DFT results

Crystal & Symmetry & Functional & Result & observed \\
\hline
LaAu2Al4Ge & P4/nmm & DFT-r2SCAN & mean atomic volume 19.5 Å³ per atom & - \\
rubidium tetrachlorocuprate & Cmce & r²SCAN+U+rVV10 & minimum Cu–Cl interatomic distance 2.27 Å; minimum Rb–Cl interatomic distance 3.25 Å & - \\
RhZn2In & I-4m2 & DFT-r2SCAN & shear modulus 52.5 GPa; modulus of elasticity in tension 139 GPa; Poisson's ratio σ 0.33; mass per unit volume 9.45 g/cm^3; bulk modulus B 134 GPa; universal anisotropy 1.9 & - \\
C16H14N2O2 & P-1 & r²SCAN+rVV10 & mean atoms-in-molecules (AIM) basin volume for C 9.9 Å3; mean atoms-in-molecules (AIM) basin volume for H 5.7 Å3; mean atoms-in-molecules (AIM) basin volume for O 16.8 Å3; mean atoms-in-molecules (AIM) basin volume for N 14.0 Å3 & - \\
Kurrol's salt (sodium metaphosphate) & P21/c & r²SCAN shifted to the HSE06 gap & refractive index n for 589 nm light polarised at 55° to the c axis 1.53; principal refractive index at 589 nm (24° from a) 1.53; index of refraction along b at a wavelength of 589 nm 1.54 & NaPO3 (amorphous): refractive index 1.4847 (at 589 nm) \\
Y2AlSn & P21/m & DFT-r2SCAN & N(EF) 0.65 per eV per atom & - \\
Rb2KMn3Br9 & R-3m & r²SCAN+U+rVV10 & E_hull 22 meV/atom; mass per unit volume 3.99 g/cm^3 & - \\
Ba2Mg9In3 & C2/c & DFT-r2SCAN & mean atomic volume 26.4 Å³ per atom & - \\
K2ZnHfO4 & I-4 & DFT-r2SCAN & mh* (ab plane) 2.1 mₑ & - \\
Ba2Mg2Sb2O & P63/mmc & r²SCAN+rVV10 & incompressibility 46 GPa & - \\
Ti8PdSi2Sb4 & I-42m & DFT-r2SCAN & Ti-3d N(EF) per eV per Ti atom 1.24; Pd-4d N(EF) per eV per Pd atom 0.26; Si-3p N(EF) per eV per Si atom 0.050; Sb-5s N(EF) per eV per Sb atom 0.008; Sb-5p N(EF) per eV per Sb atom 0.17 & - \\
Y2GaSn & P21/m & DFT-r2SCAN & interband ε2 at 0.5 eV 25; interband ε2 at 0.75 eV 23; interband ε2 at 1 eV 18; interband ε2 at 1.25 eV 13; interband ε2 at 1.5 eV 13; interband ε2 at 2 eV 13 & - \\